First-principles data

Within r²SCAN+rVV10, a t-Hf$_{0.5}$Zr$_{0.5}$O$_2$ (001) slab in vacuum (P42/nmc, 8 cation layers) (orientation referred to a 3.6 Å × 3.6 Å × 5.2 Å cell, cation planes alternately Hf and Zr, 2 surface O per 26 Å² on each face replaced with 2 F apiece) (remark: not checked against measurements; it may have no barrier to the lower form; only metastable) is found to have an effective coordination number in cation layer 7, counted from the surface with the higher vacuum level of 6.9 and an effective coordination number in cation layer 8, counted from the surface with the higher vacuum level of 6.5.

Within r²SCAN+rVV10, a free-standing (101) film of 8 cation layers cut from polar orthorhombic (Pca21) ZrO2 (polar axis c, with 1 HF taken up on each face per 37 Å² cell) (remark: not checked against measurements; it may have no barrier to the lower form; only metastable) is found to have an effective coordination number (ECoN) of cation layer 7 from the positive polar face of 6.3 and an effective coordination number (ECoN) of cation layer 8 from the positive polar face of 5.2.